{"formula": "clean Si(111) 2×2 surface with Si adatoms", "case": "reaction SiH2Cl2(g) → SiH2Cl* + Cl* (dissociative adsorption; SiH2Cl goes to the Si rest atom and Cl to the Si adatom) at an adatom and the nearest rest atom (bare Si and bare Si), lateral cell area of 1.54 nm²", "xc": "transition-state theory on rev-vdW-DF2//r2SCAN+rVV10", "remark": "r2SCAN+rVV10 missed its lab check on barriers", "log10(rate/s⁻¹) per free site from the gas at 1 Torr, 400 °C": 1.7, "log10(rate/s⁻¹) per free site from the gas at 1 Torr, 600 °C": 1.7, "log10(rate/s⁻¹) per free site from the gas at 1 Torr, 800 °C": 1.8, "log10(rate/s⁻¹) per free site from the gas at 1 Torr, 1000 °C": 1.8, "log k (base 10, s⁻¹) referenced to the adsorbed state, T = 400 °C": 9.7, "log k (base 10, s⁻¹) referenced to the adsorbed state, T = 600 °C": 10.1}
{"formula": "α-cristobalite SiO2(101) with 4.9 single silanols per nm²", "case": "etch step (*O)3Si(OH) + HCl(g) → (*O)2SiCl(OH) + *OH (HCl breaking the Si-O back bond), 1.63 nm² cell", "xc": "transition-state theory on RPBE//r2SCAN+rVV10", "remark": "r2SCAN+rVV10 missed its lab check on barriers", "log10(rate/s⁻¹) per free site, from the gas at 1 Torr and 25 °C": -22.7, "log10(rate/s⁻¹) per free site, from the gas at 1 Torr and 250 °C": -12.2, "log10(rate/s⁻¹) per free site, from the gas at 1 Torr and 600 °C": -6.5}
{"formula": "Si0.5Ge0.5(100)-(2×1), with one Cl on each dimer atom", "case": "etch step (*Si)2(*SiCl)GeCl + HCl(g) → (*Si)2GeCl2 + *SiHCl (HCl breaking the Ge-Si dimer bond), at a site where one Ge atom starts bonded to Cl at 2.16, Si at 2.40, Si at 2.41, Si at 2.46 Å, 1.22 nm² cell", "xc": "transition-state theory on rev-vdW-DF2//r2SCAN+rVV10", "remark": "r2SCAN+rVV10 missed its lab check on barriers; one random arrangement of the alloy", "log10(rate/s⁻¹) per free site, from the gas at 1 Torr and 25 °C": -20.9, "log10(rate/s⁻¹) per free site, from the gas at 1 Torr and 250 °C": -10.8, "log10(rate/s⁻¹) per free site, from the gas at 1 Torr and 600 °C": -5.3, "common logarithm of the elementary-step rate constant in s⁻¹ at 25 °C, referenced to the adsorbed state": -14.0}